Calculated properties

r²SCAN+rVV10 run on Rb3Sr2US6 (space group C2/m) finished: total magnetic moment per atom = 0.08 μB per atom
r2SCAN meta-GGA run on PdIrO₄ (palladium iridium oxide) (space group P2/m, No. 10) finished: total magnetic moment per atom = 0.00 μB per atom